Calculated properties

According to HSE06, Hg3BeS4 (space group I-42m) has a calculated least direct gap of 1.38 eV, a calculated band gap with spin-orbit coupling of 1.37 eV and a calculated least direct gap with spin-orbit coupling of 1.37 eV.